crystal	space group	method	result
Fe3In	Pm-3m	r2SCAN+SOC	magnetic moment per atom 1.93 Bohr magnetons per atom
FeNi3S4	P-43m	MACE-MPA-0 (machine-learned potential)	volume per atom 16.5 Å³/atom